RPBE predicts that orthorhombic NaBiRu2O6 (Cmm2, No. 35) (remark: doubtful: it includes the strain energy of another functional's geometry) has a ΔE (vs. P4mm phase) of -0.01 meV per atom.
WC gives a sheet of MoVTe4 an E_vac − E_F of 4.93 eV.
PET-MAD-S 1.6 (machine-learned potential) predicts that orthorhombic GaAlAs2 (Ima2, No. 46) has a ΔE relative to the R3m configuration of 0.298 meV per atom.
DFT-PBE predicts that rhombohedral SnSi7C8 (R3m, No. 160) (+3% biaxial strain in the (0001) plane, other dimensions held) has a direction-averaged hole mass m_h (harmonic mean) of 0.628 m0, a strain energy per atom of 30.67 meV per atom and a mean in-plane stress σ_∥ (positive = tensile) of 13.78 GPa.
MS2 predicts that tetragonal SrFeCO2 (P4/mmm, No. 123) (no spin) has a DOS within ~0.4 eV of E_F of 0.623 states/eV per atom.
SevenNet-0 (machine-learned potential) predicts that tetragonal Sr4P2O (I4/mmm, No. 139) (on the lattice of Sr4As2O) has a G_VRH of 17.91 GPa, a VRH Young's modulus of 46.61 GPa, a C11 of 74.16 GPa, a C12 of 18.38 GPa, a C13 of 22.54 GPa and a C33 of 76.64 GPa.
DFT-PBE predicts that monoclinic ScGaO3 (C2/m, No. 12) (-2.4% biaxial strain in the (010) plane) has a longest Ga bond length in the first coordination shell of 1.883 angstrom and a strain perpendicular to the (010) plane of 1.545 %.
DFT-PBEsol gives trigonal GeSiO4 (P321, No. 150) a lattice parameter a of 5.114 angstrom and a density of 2.711 g/cm^3.